Calculated properties

r²SCAN+rVV10 run on (001)-oriented silicon (2×1 surface, bare apart from the active site), band of the bend of SiH bonded to Ge and two Si (mixed with the motion of the slab's own bonds; the lower in wavenumber of 2 such; one mode per cell) at the reacting site after the step SiH2* → SiH* + H* (bridging neighbouring atoms of two dimers in one row (Si and Ge)), 2.4 nm² surface cell (remark: not checked against measurements; this method's intensities are noisy on Si and Ge, and weak ones by twofold or more; the product may have lower forms) finished: infrared intensity (per cell, field normal to the surface) = 0.1 km/mol
DFT-PBEsol run on OH-terminated amorphous SiO2 (4.1 OH nm⁻²), band of the bend of OH bonded to Si (the highest in wavenumber of 3 such; one mode per cell) at the reacting site before the step O-H* + SiH3(NiPr2) → O-SiH3* + HNiPr2, 1.5 nm² surface cell (remark: not checked against measurements; one small patch, and a learned potential made the glass; rough, from few k-points) finished: infrared intensity (per cell, summed over both in-plane directions) = 270 km/mol